Computed values

When trigonal barium silicide in P-3m1 ((10-10)-plane biaxial strain: -1.5%) is calculated with SOGGA, the lowest zone-centre optic mode frequency (negative when imaginary) is 152.2 cm-1.
We ran r2SCAN+D3(BJ) on Pb2CdI6 in P-31m (at 1.5 GPa) and found that its lowest zone-centre optic mode frequency (negative when imaginary) is 14.60 cm-1.
When NaLiZnTe2 in P3m1 is calculated with SevenNet-l3i5 (machine-learned potential), the lowest zone-centre optic mode frequency (negative when imaginary) is 48.30 cm-1.
We ran rev-vdW-DF2 on ZrAgIn2 in P4/mmm and found that its lowest zone-centre optic mode frequency (negative when imaginary) is 90.60 cm-1.
We ran DFT (PBEsol) on HfSnO4 in C2/c ((100)-plane biaxial strain: +1.5%) and found that its lowest zone-centre optic mode frequency (negative when imaginary) is 101.3 cm-1, its average high-frequency dielectric constant is 5.068 and its n∞ (orientational average) is 2.251.
We ran DFT (PBEsol) on V2RhGa in P4/mmm and found that its lowest zone-centre optic mode frequency (negative when imaginary) is 155.9 cm-1.
When IrCoZnGa in F-43m is calculated with MACE-MPA-0 (machine-learned potential), the lowest zone-centre optic mode frequency (negative when imaginary) is 155.0 cm-1.
When dicalcium stannate (Ca2SnO4) in Pbam ((001)-plane biaxial strain: +3%) is calculated with HISS, the lowest zone-centre optic mode frequency (negative when imaginary) is 104.6 cm-1.
When A15 wolfram (uniaxially strained by -0.5% along [110]) is calculated with DFT (PBEsol), the lowest zone-centre optic mode frequency (negative when imaginary) is 99.98 cm-1.
We ran EAM (force field) on 4H-Ag in P63/mmc (+2.4% uniaxial strain along [11-20], other dimensions held) and found that its lowest zone-centre optic mode frequency (negative when imaginary) is 48.91 cm-1.
When ZnPd2Cu in Fm-3m (+1.6% biaxial strain in the (110) plane) is calculated with HSE03, the lowest zone-centre optic mode frequency (negative when imaginary) is 141.6 cm-1.
When Ba2Bi3 in Immm ((001)-plane biaxial strain: -1%) is calculated with r2SCAN meta-GGA, the lowest zone-centre optic mode frequency (negative when imaginary) is 40.69 cm-1.
We ran HSE06+D3 on sulfur(IV) oxide (SO2) in P21 (at 1.5 GPa) and found that its lowest zone-centre optic mode frequency (negative when imaginary) is 66.31 cm-1.
We ran DFT (PBEsol) on Ta3NbCN3 in Pm and found that its lowest zone-centre optic mode frequency (negative when imaginary) is 150.2 cm-1, its λe-ph is 0.271 and its electronic mean free path at T = 300 K is 7.145 nm.
When CdZn2S2Se in Imm2 is calculated with r2SCAN meta-GGA, the lowest zone-centre optic mode frequency (negative when imaginary) is 56.50 cm-1, the average high-frequency dielectric constant is 5.835 and the n∞ (orientational average) is 2.416.
We ran PET-OMAD-S (machine-learned potential) on TiNbWN3 in Cm and found that its lowest zone-centre optic mode frequency (negative when imaginary) is 203.6 cm-1.
When cadmium monoxide (CdO) in R3m (uniaxially strained by +2% along [0001]) is calculated with DFT (PBEsol), the lowest zone-centre optic mode frequency (negative when imaginary) is 43.16 cm-1.
We ran HSE06 hybrid DFT on NbRh3Ge2 in P4/mmm and found that its lowest zone-centre optic mode frequency (negative when imaginary) is 72.05 cm-1.
When ZrSSe in C2/m is calculated with optPBE-vdW, the lowest zone-centre optic mode frequency (negative when imaginary) is 56.89 cm-1.
We ran GFN1-xTB (tight binding) on Zr2Se in P63/mmc ((11-20)-plane biaxial strain: +0.5%) (remark: doubtful: it relaxed to a cell whose proportions differ from the given one's by over 8%) and found that its lowest zone-centre optic mode frequency (negative when imaginary) is 33.51 cm-1.
We ran DFT (PBEsol) on YAl in Cmcm and found that its lowest zone-centre optic mode frequency (negative when imaginary) is 122.7 cm-1.
When stannite Cu2ZnGeS4 in I-42m (-1.5% biaxial strain in the (001) plane) is calculated with DFT-LDA, the lowest zone-centre optic mode frequency (negative when imaginary) is 83.34 cm-1.
We ran r2SCAN meta-GGA on ScAlCO in P63mc (uniaxially strained by -1.6% along [1-100]) and found that its lowest zone-centre optic mode frequency (negative when imaginary) is 128.8 cm-1, its lattice thermal conductivity at 300 K, averaged over x, y and z is 30.61 W/m·K, its κL perpendicular to c at 300 K is 32.55 W/m·K, its κL along the c axis at 300 K is 26.73 W/m·K and its lattice thermal conductivity (κxx + κyy + κzz)/3 at 300 K with one isotope per element is 30.64 W/m·K.
When VW3 in P4/mmm is calculated with MACE-MPA-0 (machine-learned potential), the lowest zone-centre optic mode frequency (negative when imaginary) is 150.9 cm-1.
When AuInBi in P63mc is calculated with DFT (PBEsol), the lowest zone-centre optic mode frequency (negative when imaginary) is 28.52 cm-1.
When LiMoOsAl in F-43m is calculated with PET-MAD-S 1.6 (machine-learned potential), the lowest zone-centre optic mode frequency (negative when imaginary) is 179.5 cm-1.
We ran r2SCAN meta-GGA on dinickel boride (Ni2B) in I4/mcm (+2% equibiaxial strain in (001), other strain components zero) and found that its lowest zone-centre optic mode frequency (negative when imaginary) is 138.4 cm-1.
When Li2Ni3Si in R-3m is calculated with r2SCAN meta-GGA, the lowest zone-centre optic mode frequency (negative when imaginary) is 127.1 cm-1.
When Ta3Ni in Pm-3n is calculated with HISS, the lowest zone-centre optic mode frequency (negative when imaginary) is 92.79 cm-1.
When VPtAl2 in P4/mmm is calculated with HSE06 hybrid DFT, the lowest zone-centre optic mode frequency (negative when imaginary) is 140.9 cm-1.
We ran r2SCAN meta-GGA on CaPdNiP2 in I-4m2 (+1.2% uniaxial strain along [001]) and found that its lowest zone-centre optic mode frequency (negative when imaginary) is 95.45 cm-1.
We ran PET-OMAD-S (machine-learned potential) on WPd3 in I4/mmm and found that its lowest zone-centre optic mode frequency (negative when imaginary) is 129.6 cm-1.